According to GLLB-SC, Cd3ZnSSe3 (Cm, #8) (+3% biaxial strain in the (001) plane) has an electron effective mass of 0.12 m_e.
According to PBE, Ta3Nb3C2N4 (Pm, #6) (-0.5% biaxial strain in the (010) plane) has a first-shell Ta bond distance (max.) of 2.192 Å and an ε⊥ (normal to the (010) plane) of 0.219 %.
According to PBEsol, K2NaGaAs2 (Ibam, #72) (-3% biaxial strain in the (001) plane) (remark: without LO-TO splitting) has a highest phonon wavenumber at q = 0 (without LO–TO splitting) of 232 1/cm.
According to vdW-DF2, MoCrO3S3 (Pm, #6) has a heat of formation of -1.34 eV per atom.
According to PET-MAD-S 1.6 (machine-learned potential), CaF2-type NiSi2 (-1% uniaxial strain along [110]) (remark: without LO-TO splitting) has a highest phonon wavenumber at q = 0 (without LO–TO splitting) of 342 1/cm.
At the HSEsol level, Hf3Ge3N8 (Imm2, #44) shows a calculated Eg^dir of 2.123 eV.
At the PBE level, AlTaO4 (Cmc21, #36) (+2.25% shear strain between [001] and [010]) shows a calculated energy band gap of 3.42 eV.
At the TPSS level, ScNbSe4 (P-6m2, #187) shows a mean density of states in a window of roughly ±0.2 eV centred on EF of 1.017 states/eV per atom.
At the vdW-DF-cx level, MnCo (Pm-3m, #221) shows an incompressibility of 214 GPa.
According to PBE+D3(BJ), SnCdO2 (P4mm) (on the lattice of SnZnO2) has a calculated Eg^dir of 0.966 eV.
According to PET-OMat-S (machine-learned potential), Ta4OsFe2Ir (R-3m, #166) has a volume of 15.6 Å³ per atom.
According to PBEsol, Li4Fe3CoO8 (R-3m, #166) (-1% uniaxial strain along [0001]) has a unit cell dimension a of 5.778 Å, a unit-cell parameter c of 14.26 Å, a calculated density of 4.620 g/cm³, a mean nearest-neighbor separation of 1.994 Å, a minimum distance from Co to its nearest neighbors of 1.934 Å and a first-shell Co bond distance (max.) of 1.934 Å.
At the HSE06@PBE level, In2Al3P5 (Imm2, #44) (-1% biaxial strain in the (100) plane) shows a calculated energy band gap of 1.94 eV.
At the PBEsol level, Mo3CrN4 (P-6m2, #187) (+1.6% biaxial strain in the (0001) plane) shows a unit cell dimension a of 2.834 Å, a unit-cell parameter c of 10.99 Å, a calculated density of 8.606 g/cm³, a mean nearest-neighbor separation of 2.109 Å, a minimum distance from N to its nearest neighbors of 2.054 Å and a first-shell N bond distance (max.) of 2.202 Å.
According to PET-MAD-S 1.6 (machine-learned potential), Ta3NbC4 (Pmmm) (+0.75% uniaxial strain along [001]) has a strain energy Es of 0.493 meV/atom and a σ_uniaxial (tensile > 0) of 1.970 GPa.
According to HSE06@PBE, CsBa2Br5 (I4/mcm, #140) has a calculated Eg^dir of 5.603 eV.
According to CHGNet 0.3.0+D3(BJ) (machine-learned potential), beta-Ge3N4 (P63/m, #176) (-4.5% biaxial strain in the (0001) plane) has a volume of 11.9 Å³ per atom.
According to PBE+D3(BJ), WMoS4 (R3m, #160) (+1.5% uniaxial strain along [1-100]) has a unit cell dimension a of 3.188 Å, a unit-cell parameter c of 35.96 Å, a calculated density of 6.483 g/cm³, a mean nearest-neighbor separation of 2.403 Å, a minimum distance from W to its nearest neighbors of 2.406 Å and a first-shell W bond distance (max.) of 2.419 Å.
According to PW91, ReO2 (P42/mnm, #136) has a mean density of states in a window of roughly ±0.2 eV centred on EF of 0.637 states/eV per atom.
According to r²SCAN, BaPbZr2O6 (Amm2, #38) has a calculated Eg^dir of 4.383 eV.
At the PBEsol level, Zr4Al2CO (P-3m1, #164) shows a unit cell dimension a of 3.246 Å, a unit-cell parameter c of 14.38 Å, a calculated density of 5.653 g/cm³ and a mean nearest-neighbor separation of 2.438 Å.
At the PBE level, Zn4S3Se (R3m, #160) shows a volume of 21.0 Å³ per atom.
According to SevenNet-l3i5 (machine-learned potential), Sc2InGaO6 (R3, #146) has a heat of formation of -2.58 eV per atom.
At the PBE level, Ni3Ag3GaBi (Pmm2, #25) shows a mean density of states in a window of roughly ±0.2 eV centred on EF of 0.577 states/eV per atom.